DFT results

- the reaction C2* → 2 C* on Ru(10-15): optB88-vdW//rev-vdW-DF2 (remark: the same calculation in rev-vdW-DF2 missed its lab check) activation barrier from the adsorbed reactant 1.71 eV
- loss of one F atom from adsorbed MoF4 to the Mo(110) surface, leaving MoF3* and F*: rev-vdW-DF2 (remark: this method missed its lab check) activation barrier from the adsorbed reactant 0.51 eV